Calculated properties

HSEsol gives a film with its surfaces parallel to the (001) planes of WNiSi (approximately 10 Å thick, indexed in the ordered unit cell, with Co on the outermost W sites) a calculated VBM–CBM gap of 0.00 eV. TM predicts that the neutral Mg vacancy (12-fold site) in monoclinic CaMg8Cu4 [C2/m, monoclinic] (simulation box of 26 atoms) has a N(E) within ~0.4 eV of EF of 0.433 states/eV per atom. DFT (r2SCAN) gives a (101)-oriented tetragonal WNi3Zn2 surface [P4/mmm, tetragonal] (10.3 Å thick layer) an average distance from each atom to its closest neighbor of 2.469 Å, a film thickness (nucleus to nucleus) of 9.478 Å and a minimum interatomic distance of 2.429 Å. DFT (PBEsol) predicts that trigonal RaGaAs [P3m1, trigonal] has a min. optical phonon freq. at Γ (imag. as negative) of 91.17 1/cm. DFT (LDA) predicts that Fe substituting for Mn in monoclinic Mn2SCl2 [C2/m, monoclinic] (1 in every 12 substituted) (remark: doubtful) has a calculated maximum gap around the Fermi energy of 0.710 eV. hybrid DFT (HSE06) predicts that W substituting for Mo (site 1 of 2) in tetragonal silver lanthanum molybdate [I-4, tetragonal] (dopant: W, 10%) has a unit-cell parameter a of 5.394 Å, a lattice constant c of 11.69 Å, an average of the 4 shortest interatomic distances from the doping site of 1.778 Å and a change in average atomic volume of 0.093 %. DFT (LDA) predicts that the neutral H interstitial in tetragonal SrIrSi [P4/nmm, tetragonal] (simulation box of 24 atoms) has a N(E) within ~0.4 eV of EF of 0.444 states/eV per atom. hybrid DFT (HSE06) predicts that a neutral Hg-on-Cd antisite (site 1 of 3) in MgCd3Hg4Te8 [Pmm2] (32-atom cell, from the pure elements) (remark: doubtful: it includes the strain energy of another functional's geometry) has a defect formation enthalpy ΔHf of 0.65 eV.